Calculated properties

HSE06 on r2SCAN geometries run on a-InZnO (In:Zn = 5:1), In atom (bonded to 5 O; 2.85 Å from the defect) at interstitial H (charge +1; as a hydroxyl; nearest metals In at 2.5 Å, In at 2.6 Å, In at 2.7 Å, In at 2.8 Å and Zn at 2.9 Å) (remark: such values missed their lab check, which had only other elements; a learned potential made the glass) finished: C_Q(¹¹⁵In) = 314 MHz
HSE06 run on phosphorus vacancy near the heterointerface of pseudomorphic In0.5Ga0.5P grown on GaAs(001), 3.5 Å into the In0.5Ga0.5P from interface 1, at a site bonded to 2 Ga + 2 In, Fermi level at the VBM of GaAs, against black P (remark: one site in one model; not checked against measurements) finished: ΔEf, charge state +1 = 2.16 eV, ΔEf, charge state 0 = 2.99 eV, ΔEf, charge state -1 = 3.84 eV
r2SCAN run on amorphous 1:1:2 indium-gallium-zinc oxide, O atom (bonded to 1 In, 1 Ga and 1 Zn; 2.66 Å from the defect) at an O vacancy with one H 4.3 Å away (charge -1; as H on metal; the missing O was bonded to 2 In and 2 Zn; the metals nearest to the vacant site are In at 1.7 Å, Zn at 1.9 Å, Zn at 2.0 Å, Zn at 2.6 Å and Zn at 3.3 Å) (remark: such values missed their lab check; a learned potential made the glass; it may ionize in a larger cell; metals trap two of the electrons, and in HSE06 such forms are almost never as stable as charge +1; includes a lasting rearrangement of the glass) finished: ¹⁷O NMR quadrupolar coupling parameter C_Q = 4.82 MHz, η (EFG) = 0.18
rev-vdW-DF2 run on NH2NH on Ir(211) with 1.6 hfac nm⁻² preadsorbed, 1.82 nm² cell, hfac: hexafluoroacetylacetonate (remark: this method missed its lab check on clean surfaces) finished: formation energy relative to NH3(g) and H2(g) = -0.11 eV
r2SCAN run on RuAl (space group Pm-3m), Cu-O pair (Cu on Ru's site and interstitial O), CsCl type structure, 108-site supercell, 3.72 Å apart, sharing 1 host neighbour, O beside 2 Al and 4 Ru finished: shortest O-Al interatomic distance = 1.81 Å
rev-vdW-DF2 run on Si(111), with one OH on each top Si atom, ordered monolayer of the aminosilane C10H17NSi (O-H* + R-SiMe2(NMe2) → O-SiMe2R* + HNMe2, R = phenyl), packing density 2.61 molecules/nm², 2 per supercell (remark: this kind of calculation missed its lab check; such tilts were far too large) finished: mean tilt angle θ of the tails relative to the surface normal = 42 °
rev-vdW-DF2//r2SCAN+rVV10 run on Ti(0001) with 3.4 Cl per nm² on its terrace, etch step *TiCl3 + *Cl → TiCl4(g) (the Ti is an adatom, and takes Cl from the terrace), 1.19 nm² cell (remark: not checked against measurements; its electronic state is in doubt; r2SCAN+rVV10's magnetism here may be an artefact) finished: E_rxn to the isolated products = 5.74 eV, reaction energy with the product kept adsorbed in its lowest-energy geometry found = 0.55 eV, energy cost of releasing the gaseous product from its lowest adsorbed form found = 5.19 eV
r2SCAN+rVV10 run on unsupported 5-cation-layer HfO2 (111) slab cleaved from the centrosymmetric orthorhombic Pbcn phase, planes indexed in a 4.9 × 5.7 × 5.2 Å lattice, strained by -3% along both in-plane axes, bare surfaces (remark: the same calculation in HSE06 missed its lab check; it may have no barrier to the lower form; only metastable; the k-mesh can miss a band edge) finished: bulk-referenced IP of the surface with the higher vacuum energy = 8.03 eV, ionization energy from the bulk VBM at the surface with the lower vacuum level = 7.28 eV
r2SCAN+rVV10 on rescaled r2SCAN geometries run on vanadium disilicide (space group P6_222), point defect B_i, energetically preferred site, B with 4 Si and 4 V neighbors, B2H6 as the B source, H2 released (remark: not checked against measurements) finished: energy of solution ΔE_sol (ZPE not included) = 1.36 eV, ΔE_sol (with r2SCAN ZPE correction) = 1.05 eV
ωB97M-V//ωB97X-D3(BJ) run on gas-phase ion-pair formation e⁻ + Si(GeH3)(NMe2)3 → Si(NMe2)3⁺ + GeH3⁻ + e⁻ (remark: not checked against measurements) finished: thermochemical threshold at 0 K = 6.40 eV
rev-vdW-DF2 run on bare m-WO3(001) surface, ordered monolayer of the carboxylic acid C12H25NO2 (R-COOH → RCOO* + H*, R = 11-aminoundecyl, H* on a surface anion), packing density 1.84 molecules/nm², 1 per supercell (remark: this kind of calculation missed its lab check; protons moved, so the layer isn't quite the equation's product) finished: height of the monolayer's topmost atom above that of the uncoated surface, excluding hydrogen atoms = 5.7 Å
r2SCAN+rVV10 run on bare cubic TaN(100), distorted, surface Ta atom (bonded to H and 5 N; 0.5 Å below the adsorbate-free surface's top heavy atom) beside adsorbed atomic H, coverage 0.65 per nm² (remark: the thin slab distorts; the surface is metastable, as it has a lower form) finished: Ta-H bond distance = 1.79 Å, shortest Ta–N bond length = 2.18 Å, max. Ta-N bond distance = 2.36 Å
rev-vdW-DF2 run on bare Rh(111), band of the N-N stretch of NH2 bonded to N and Rh (mixed with the wag of NH2 bonded to N and Rh; one mode per cell) at the reacting site after the step N2H4 → NHNH2* + H* (N2H4 dissociates at a bond to H), 1.0 nm² cell (remark: not checked against measurements; the product may have lower forms) finished: IR intensity per cell with the field normal to the surface = 2.5 km/mol
transition-state theory on rev-vdW-DF2//r2SCAN+rVV10 run on SiO2(101) (α-cristobalite, 4.9 single silanols/nm²), reaction Ge-O-H* + ZrCl4 → Ge-O-ZrCl3* + HCl (next cycle's ligand exchange; following O-H* + GeCl4 → O-GeCl3* + HCl and then O-GeCl3* + H2O → O-GeCl2(OH)* + HCl and then O-GeCl2(OH)* + H2O → O-GeCl(OH)2* + HCl and then O-GeCl(OH)2* + H2O → O-Ge(OH)3* + HCl; the grafted Ge is bonded to one O of the surface), simulation box cross-sectional area: 1.63 nm2 (remark: r2SCAN+rVV10 missed its lab check on barriers; a lower path may exist; the products lie above the transition state) finished: base-10 log of the elementary-step rate constant, in s⁻¹, from the adsorbed initial state at 100 °C = 1.7, base-10 log of the elementary-step rate constant, in s⁻¹, from the adsorbed initial state at 200 °C = 4.0, base-10 log of the elementary-step rate constant, in s⁻¹, from the adsorbed initial state at 300 °C = 5.5, base-10 log of the elementary-step rate constant, in s⁻¹, from the adsorbed initial state at 400 °C = 6.6
optB86b-vdW on r2SCAN geometries run on Ta4N5 (space group I4/m), point defect Bi_i (remark: not checked against measurements; it pushes an atom of Ta off its site) finished: Bi defect formation energy (reference: elemental bulk Bi) = 7.54 eV
r2SCAN on r2SCAN+rVV10 geometries run on Pca2_1 Hf0.5Zr0.5O2 (001) slab in vacuum (6 cation layers), polar axis c, Hf and Zr in alternate planes, with 1 × (O replaced by N on the positive face and O replaced by F on the negative face) per 26 Å² cell (remark: not checked against measurements; rough, as the bare film leaves this phase) finished: energy change from the bare film (per pair of charges put on the faces, taking up HF and NH3 and giving off H2O, negative if favorable) = 2.710 eV
r2SCAN ΔSCF run on amorphous In-Ga-Zn oxide (In:Ga:Zn = 4:1:1), O atom (neighbours Zn at 1.93 Å (which has 4 O), In at 2.11 Å (6 O), In at 2.15 Å (5 O), In at 2.53 Å (4 O); 3.1 Å from the defect) at an O vacancy (charge 0; the missing O was bonded to 4 In; nearest metals In at 1.8 Å, In at 2.1 Å, In at 2.2 Å, In at 2.8 Å and In at 3.5 Å) (remark: not checked against measurements; a learned potential made the glass; includes a lasting rearrangement of the glass) finished: O 1s core-level shift (CLS) from the mean O binding energy in the pristine film = -0.01 eV
LAK on r2SCAN geometries run on amorphous 2:3:1 indium-gallium-zinc oxide, Ga atom (bonded to 4 O; 3.74 Å from the defect) at an O vacancy (charge +2; the missing O was bonded to 1 In and 2 Ga; nearest metals Ga at 2.0 Å, In at 2.0 Å, Ga at 3.0 Å, Ga at 3.1 Å and Ga at 3.5 Å) (remark: such values missed their lab check; a learned potential made the glass) finished: ⁷¹Ga NMR quadrupolar coupling parameter C_Q = -18.9 MHz
PBEsol on r2SCAN geometries run on Ta (space group Im-3m), Be migration by the interstitial mechanism (remark: the same calculation in r2SCAN missed its lab check) finished: energy of the highest transition state relative to the substitutional impurity = 1.90 eV
r2SCAN-D4/SMD//B3LYP-D4 run on HF2⁻-mediated Si–N bond breaking with NH4⁺ participation in the SiCN model compound Si(CH3)3-NHSiH3 in water, direct mechanism with no adduct intermediate, 3 additional explicit waters, preformed etchant complex at 1 mol/L (remark: this method missed its lab check; ωB97M-V's Si-N barriers are far below those from measured etch rates) finished: Gibbs free energy barrier at 25 °C (largest rise from the reactants or any preceding minimum) = 62.3 kJ mol⁻¹, log10 of the per-bond transition state theory rate in s⁻¹ at 25 °C with 1 M preformed etchant complex = 1.9
r2SCAN ΔSCF on r2SCAN+rVV10 geometries run on bare Cu(110), C atom (in C3H9Si; bonded to 3 H and Si; one of 3 alike) of the adsorbed product of the step SiMe3(NMe2) → SiMe3* + NMe2*, coverage 0.93 per nm² (remark: its lab check passed, but had no case like this; the product may have lower forms) finished: C 1s binding energy (referenced to the Fermi level, calibrated to one measured line) = 283.75 eV
binary-encounter-Bethe (BEB) theory on G0W0 levels//ωB97X-D3(BJ) run on gaseous TaCl5, name: tantalum pentachloride (remark: not checked against measurements) finished: total cross section for ionization by electron impact at 100 eV = 20.1 Å², total cross section for ionization by electron impact at 200 eV = 15.5 Å², total cross section for ionization by electron impact at 500 eV = 8.92 Å², total cross section for ionization by electron impact at 1000 eV = 5.35 Å²
r2SCAN run on amorphous In-Ga-Zn oxide (In:Ga:Zn = 5:1:6), O atom (bonded to 2 In and 1 Zn; 3.96 Å from the defect) at an O vacancy (charge 0; the missing O was bonded to 2 In and 2 Zn; nearest metals In at 1.8 Å, In at 1.9 Å, Zn at 2.0 Å, Zn at 2.6 Å and Ga at 3.7 Å) (remark: not checked against measurements; a learned potential made the glass; with the core hole its sign may differ) finished: initial-state O 1s core-level binding energy shift relative to the O average in the defect-free film = -0.05 eV, defect-induced initial-state shift in the O 1s binding energy of the same atom = -0.11 eV
HSE06 run on O vacancy adjacent to the Ge(001)/GeO2 interface in model 2, 1.5 Å into the Ge from interface 1, total charge 0, reaction: Ge-Ge + H2O → Ge-OH + H-Ge (remark: one path at one site in one model; not checked against measurements) finished: forward energy barrier = 2.18 eV